Computed values

optB88-vdW predicts that HfZr₂S₂Te₃Se (Cm) has a density of states within about 0.4 eV of the Fermi level of 0.232 states/eV per atom.

M11-L gives Ga_Al in NbMnIrAl (F-43m) (25% Ga doping) (remark: doubtful: the average over energy may be far from the value at the Fermi level itself, and can even change the other way) a density of states within about 0.4 eV of the Fermi level of 0.111 states/eV per atom.

DFT (r2SCAN) predicts that NbZrTi2As2 (Cmcm) has a density of states within about 0.4 eV of the Fermi level of 0.636 states/eV per atom, a shear modulus (Hill average) of 72.75 GPa, a Young's modulus (Hill average) of 189.0 GPa, a Poisson's ratio (Hill average) of 0.299, a longitudinal speed of sound in a polycrystal of 6.016 km/s and a transverse speed of sound in a polycrystal of 3.222 km/s.

DFT (r2SCAN) gives neutral Va_Mo (8-fold site) in Ta₅Mo₄Fe (P4/mmm) (40 atoms per supercell) a density of states within about 0.4 eV of the Fermi level of 0.747 states/eV per atom, a spin polarisation near the Fermi level of 5.86 %, a net spin moment of the cell of 3.603 μB and a largest spin moment on one atom of 1.836 μB.

DFT (PBEsol) predicts that a neutral Al vacancy (11-fold site) in RhAl6Ge2 (P31m) (54-atom cell) has a density of states within about 0.4 eV of the Fermi level of 0.239 states/eV per atom.

AM05 gives Mg2Ag3PdAl4 (P1) a density of states within about 0.4 eV of the Fermi level of 0.281 states/eV per atom.

hybrid DFT (HSE06) gives a neutral As vacancy in LaRhNiSnAs (P4/nmm) (30-atom cell) a density of states within about 0.4 eV of the Fermi level of 0.452 states/eV per atom.

optB88-vdW predicts that Hf₄Nb₂Al₃C₃ (C2/c) has a density of states within about 0.4 eV of the Fermi level of 0.358 states/eV per atom.

r2SCAN+SOC gives P_S in HfTaS₂Se₂ (C2/m) (substitution level 1/12) a density of states within about 0.4 eV of the Fermi level of 0.346 states/eV per atom.

hybrid DFT (HSE06) predicts that neutral Cᵢ in Ta₅Mo (P4/mmm) (24 atoms per supercell) has a density of states within about 0.4 eV of the Fermi level of 0.773 states/eV per atom.

MS1 gives Mg₈Ag₆AlGa (I4/mmm) a density of states within about 0.4 eV of the Fermi level of 0.292 states/eV per atom.

DFT (r2SCAN) predicts that Au_Ni in L12 Ni₃Ge (16.7% Au doping) has a density of states within about 0.4 eV of the Fermi level of 0.560 states/eV per atom.

r2SCAN+SOC gives Zn_Cu (6-fold site) in BaCu₄P₂ (R-3m) (substitution level 1/16) a density of states within about 0.4 eV of the Fermi level of 0.227 states/eV per atom.

rev-vdW-DF2 gives Sc₃PdGaSn (I4/mmm) a density of states within about 0.4 eV of the Fermi level of 0.808 states/eV per atom.

MGGAC gives Sn₂Si₅ (P1) a density of states within about 0.4 eV of the Fermi level of 0.041 states/eV per atom.

DFT (r2SCAN) predicts that SrCa₃Sc₂Ag₈Ge₆ (Fmm2) has a density of states within about 0.4 eV of the Fermi level of 0.415 states/eV per atom and an energy of mixing from Ca2ScAg4Ge3 and Sr2ScAg4Ge3 in the P-4m2 structure of 2.289 meV/atom.

HISS predicts that Mo substituting for Ta in TaCr2 (Fd-3m) (12.5% Mo) has a density of states within about 0.4 eV of the Fermi level of 0.586 states/eV per atom.

OFR2 gives Br_B (3-fold site) in Ti₃B₄ (Immm) (12.5% Br doping) a density of states within about 0.4 eV of the Fermi level of 0.319 states/eV per atom.

HSE06+D3(BJ) predicts that Pt₅Se₉Te (Cm) has a density of states within about 0.4 eV of the Fermi level of 0.180 states/eV per atom.

N12 gives Mo_Zr in ZrNi₂P₂ (I4/mmm) (substitution level 1/5) a density of states within about 0.4 eV of the Fermi level of 0.405 states/eV per atom.

HSE06+D3(BJ) gives neutral Va_Mo (site 3 of 3) in ZrMo₃S₇Te (P3m1) (36 atoms per supercell) a density of states within about 0.4 eV of the Fermi level of 0.160 states/eV per atom.

SCAN predicts that a neutral Ca-on-Cu antisite (5-fold site) in CaCu2P2 (P4/nmm) (30-atom cell) has a density of states within about 0.4 eV of the Fermi level of 0.238 states/eV per atom.

DFT (PBEsol) predicts that Sn_In in Ti₄AuInN₂ (P-6m2) (substitution level 1/4) has a density of states within about 0.4 eV of the Fermi level of 0.533 states/eV per atom.

hybrid DFT (HSE06) gives neutral Va_Ba (site 2 of 2) in Ba₃ScNb₂O₉ (P-3m1) (45 atoms per supercell) (remark: doubtful: the average over energy may be far from the value at the Fermi level itself, and can even change the other way) a density of states within about 0.4 eV of the Fermi level of 0.145 states/eV per atom.